formula & space group & case & theory & remark & result \\
\hline
wurtzite AlN with Zn on 8.33% of the cation sites and Si on 8.33% of the cation sites & - & (0001) film at -2% biaxial strain, one quasi-random Al40Zn4Si4N48 cell, single domain & r2SCAN+rVV10 & this method missed its lab check & piezoelectric constant d33,f of a clamped film (along its normal) 2.43 pm/V \\
gas-phase reaction SiCl(CH3)3 + Si(NH2)3 → Si(CH3)3 + SiCl(NH2)3 & - & second reactant: a molecular model of a K centre, which is a threefold Si with an unpaired electron; surface modeled: silicon nitride & ωB97M-V//ωB97X-D3(BJ) & not checked against measurements & activation enthalpy at 298 K (from separated reactants, doublet path) 53.8 kJ/mol \\
an extra F atom in amorphous Ta2N & - & mean over cells, no tunneling & RPBE + harmonic transition-state theory on rescaled r2SCAN geometries and vibrations & not checked against measurements; a cell of the glass isn't fully settled; a most stable site has a host atom moved to another place, and a lower one may have been missed; for H in metallic glasses such barriers are mostly above the measured ones; a learned potential made the glass; may be off by several orders of magnitude & log10 of the diffusivity in m²/s (25 °C) -52.7; log10 of the diffusivity in m²/s (100 °C) -43.5; log10 of the diffusivity in m²/s (400 °C) -27.1 \\
Zn on Ge's site in free-standing monolayer GeS (puckered) & - & - & rev-vdW-DF2 & a lower bound, as the guest's own compounds aren't counted; not checked against measurements & formation energy when neutral (Ge-rich, with Zn from hcp Zn) -0.38 eV; formation energy when neutral (S-rich, with Zn from hcp Zn) -0.84 eV \\
Ir(MeCp)(chd) adsorbed on Ir(111) precovered with 3.7 NH per nm² & - & 1.61 nm² cell, chd: 1,3-cyclohexadiene & RPBE//rev-vdW-DF2 & the same calculation in rev-vdW-DF2 missed its lab check on clean surfaces; the search may have missed a lower arrangement of the layer; it binds differently on the clean surface & change in adsorption energy from the clean surface (positive if weaker) -0.17 eV \\
MoO2(C2H4)Br adsorbed on Mo(110) & - & - & optB88-vdW//rev-vdW-DF2 & the same calculation in rev-vdW-DF2 missed its lab check & formation energy (against Mo(s), HBr(g), CH4(g), H2O(g) and H2(g)) -3.32 eV \\
low-density amorphous InGaZnO4 (5.53 g/cm³) & - & In atom (neighbours O at 2.08, 2.12, 2.15, 2.15, 2.30 and 2.40 Å; nearest metal In at 3.16 Å; 4.42 Å from the defect) at an O vacancy (charge +1; the missing O was bonded to 2 Ga and 3 Zn; nearest metals Ga at 1.6 Å, Zn at 2.3 Å, Zn at 2.4 Å, Ga at 2.4 Å and Zn at 2.4 Å) & r2SCAN & not checked against measurements; a learned potential made the glass; this method's Ga and In couplings were 30 to 70% too small in two measured radicals; the isotropic part lacks core polarization; this form is never the stable one in HSE06 & isotropic ¹¹⁵In hyperfine coupling 81.7 MHz; principal ¹¹⁵In hyperfine value (smallest in size) 78.8 MHz; principal ¹¹⁵In hyperfine value (middle in size) 79.3 MHz; principal ¹¹⁵In hyperfine value (largest in size) 87.0 MHz \\
oxidative attack of Cl2 on the In–As bond of the In(OH)2(H2O)–AsH2 cluster model of InAs in water & - & microsolvated by 3 additional H2O, c(etchant) = 1 mol/L, oxidation in multiple steps & LC-ωPBE-D3(BJ)/SMD//B3LYP-D4 & this method missed its lab check; the metal has fewer neighbors than in many solids, so may react far more easily than its film; the metal may hold too few waters; ωB97M-V's barriers on metals are below measured ones & Gibbs energy barrier at 25 °C (largest rise from the reactants or any minimum reached first) 36.4 kJ/mol; log10 of the Eyring rate per bond in s⁻¹ (25 °C, 1 mol/L of etchant) 6.4 \\
reaction CHCHCHCHCH* + O* → CHCHCHCHC* + OH* on the Ru(0001) surface & - & - & optB88-vdW//rev-vdW-DF2 & the same calculation in rev-vdW-DF2 missed its lab check & activation barrier from the separately adsorbed reactants 1.41 eV \\
splitting of the silicon model compound Si(OH)3-SiH3 at the Si-Si bond by H3PO4 in water & - & associative pathway, 3 additional explicit waters, etchant concentration 1 mol/L & LC-ωPBE-D3(BJ)/SMD//B3LYP-D4 & this method missed its lab check; the change with temperature is unreliable & log10 of the Eyring rate per bond in s⁻¹ (80 °C, 1 mol/L of etchant) -5.7; log10 of the Eyring rate per bond in s⁻¹ (160 °C, 1 mol/L of etchant) -4.2 \\
a-SiO2 with 4.1 OH/nm² & - & reaction O-H* + O-MoCl4* → (O)2MoCl3* + HCl (later ligand exchange; following O-H* + MoCl5 → O-MoCl4* + HCl; the grafted Mo is bonded to one O and one OH of the surface), 1.45 nm² slab cell & RPBE//r2SCAN+rVV10 & r2SCAN+rVV10 missed its lab check on barriers; a higher saddle may lie on the way; one patch of a glass that a learned potential made & activation barrier 0.71 eV; reverse barrier (from the adsorbed products) 0.04 eV; overall barrier (largest rise from any state to a later one, desorption included) 0.71 eV \\
Lu-substituted Al0.83Sc0.17N in the layered hexagonal phase, kept flat, with Lu at 16.7% cation-site occupancy & - & fully relaxed Al32Sc8Lu8N48 supercell, one special quasi-random structure & r2SCAN+rVV10 & - & effective coordination number of Al 4.4; mean bond length of Al 1.976 Å; effective coordination number of Lu 4.8; mean bond length of Lu 2.184 Å; effective coordination number of Sc 4.8; mean bond length of Sc 2.111 Å \\
gas-phase dissociative electron attachment e⁻ + AlHMeCl → AlMeCl + H⁻ & - & - & B2GP-PLYP-D3(BJ)//ωB97X-D3(BJ) & not checked against measurements & thermochemical threshold energy at 0 K 2.98 eV \\
native oxide of molybdenum, modeled as amorphous MoO3 with 4.1 OH per nm² & - & reaction Hf(NO3)4 → Hf(NO3)3* + NO3*, 1.46 nm² supercell, gas pressure 10 Pa & transition-state theory on HSE06-D3(BJ)//r2SCAN+rVV10 & r2SCAN+rVV10 missed its lab check on sticking probabilities; a higher saddle may lie on the way; an unconfirmed saddle; an upper limit; one patch of a glass that a learned potential made; with estimated vibrations & log10 of the rate constant of the reaction from the adsorbed state in s⁻¹ (250 °C) 3.7 \\
elementary step CCCCC* + * → CCC* + C2* on Si-terminated NiSi2(111) & - & - & harmonic transition-state theory on rev-vdW-DF2 & this method missed its lab check on barriers; the surface itself rearranges & log10 of the forward rate constant in s⁻¹ (200 °C) 1.0; log10 of the forward rate constant in s⁻¹ (300 °C) 2.9; log10 of the forward rate constant in s⁻¹ (400 °C) 4.3; log10 of the backward rate constant in s⁻¹ (300 °C, per site at unit coverages) 7.8 \\
amorphous phase of In-Ga-Zn-O with 1:3:2 cation stoichiometry & - & O atom (bonded to 1 In and 3 Zn; 3.35 Å from the defect) at an O vacancy (charge 0; the missing O was bonded to 2 Ga and 1 Zn; nearest metals Ga at 1.6 Å, Ga at 1.7 Å, Zn at 1.8 Å, Ga at 3.7 Å and Zn at 3.9 Å) & LAK on r2SCAN geometries & such values missed their lab check; a learned potential made the glass; the sign means little, as η is near 1 & quadrupole coupling C_Q of ¹⁷O 2.39 MHz \\
P in place of one Rh atom 2.2 Å below the Rh(111) surface & - & - & rev-vdW-DF2 & this method missed its lab check on pure metals & substitution energy (P taken from gaseous PH3 minus 3/2 H2, Rh returned to solid Rh) -0.67 eV; segregation energy (from the like site 4.3 Å deep, negative if this site is favored) -0.31 eV \\
gas-phase reaction BF3(SMe2) → BF3 + Me2S & - & - & PBE0-D3(BJ) & - & B-S distance to the leaving ligand in the reactant 2.148 Å; total Wiberg-Mayer bond order to the leaving ligand 0.56; relaxed force constant of the bond that breaks 47 N/m; Bader charge on the leaving ligand in the reactant 0.19 e; electronic dissociation energy to unrelaxed fragments 125 kJ/mol \\
GeH4 on an unpassivated Si(100) wafer surface, p(2×2) with buckled dimers & - & coverage 0.85 per nm², reacted: split into GeH3 (on Si) and H (on Si), 1 Ge-H bond opened & HSE06-D3//r2SCAN+rVV10 & the same calculation in r2SCAN+rVV10 missed its lab check; other products may be lower & reactive adsorption energy from the gas (negative if exothermic) -2.12 eV \\
Cu2Sb & P4/nmm & monocrystalline, zero surface specularity, mean over crystallographic orientations & RPBE + a Boltzmann size-effect model & not checked against measurements; its bulk resistivity comes from a calculation that missed its lab check & thin-film resistivity at 295 K (5 nm thick) 23.2 μΩ cm; thin-film resistivity at 295 K (10 nm thick) 17.8 μΩ cm; thin-film resistivity at 295 K (20 nm thick) 14.9 μΩ cm; thin-film resistivity at 295 K (50 nm thick) 13.2 μΩ cm \\
clean α-Al2O3(0001) slab & - & C atom (bonded to 3 H and N; one of 2 alike) of intact adsorbed HNMe2, at a coverage of 0.73/nm² & r2SCAN on r2SCAN+rVV10 geometries & - & Bader charge of C (ground state) 0.28 e; Bader charge of C (with the core hole, counting its charge) -0.81 e; adsorbate's gain of Bader electrons with the core hole (which overstates the charge transfer) 0.08 \\
substitutional Cl on the Al site at the Σ5 (210)[001] symmetric tilt grain boundary in L1₂-ordered Al$_3$Sc & - & 1 solute atom per 1.12 nm² & RPBE & not checked against measurements & Rice-Wang change in the work of separation per solute atom (negative if embrittling) (solute left where the cleavage finds it) -1.93 eV \\
gas-phase dissociative ionization e⁻ + Hf(NMe2)2(OH)2 → Hf(NMe2)(OH)2⁺ + NMe2 + 2 e⁻ & - & - & B2GP-PLYP-D3(BJ)//ωB97X-D3(BJ) & not checked against measurements & thermochemical threshold energy at 0 K 9.97 eV \\
CaCu5-type YCu5 & P6/mmm & (11-20) top surface, current along [0001], single crystal with fully diffuse surfaces & r2SCAN + a Boltzmann size-effect model & not checked against measurements; its bulk resistivity comes from a calculation that missed its lab check & square-wire resistivity at 295 K (5 nm wide) 13.6 μΩ cm; square-wire resistivity at 295 K (10 nm wide) 9.40 μΩ cm; square-wire resistivity at 295 K (20 nm wide) 7.31 μΩ cm \\